First-principles data

crystal	symmetry	system	method	remark	lowest frequency of resonant phonon scattering, identified from phase shifts, sharp or broad [THz]
zinc-blende aluminium phosphide	F-43m, No. 216	H_P, neutral, H relaxed off-center, resembling a vacancy-interstitial pair	PBEsol (partly with r2SCAN force constants) + T-matrix	not checked against measurements	2.2
C	Fd-3m	Ba on C's site, charge -2	r2SCAN + T-matrix	not checked against measurements	4.7
zinc-blende indium(III) arsenide	F-43m, No. 216	Fᵢ, net charge -1 e	PBEsol (partly with r2SCAN force constants) + T-matrix	not checked against measurements; the defect's scattering is probably a little low; a charged defect's resonance can depend on the cell's size; the host's gap nearly or wholly closes in this functional	1.4
beta-silicon nitride	-	H_N, N 2c site on the threefold axis, neutral charge state, H relaxed off-site	PBEsol (partly with r2SCAN force constants) + T-matrix	not checked against measurements; this method makes the pure crystal's conductivity far too high; rough, as an atom is too loosely held to be harmonic	4.6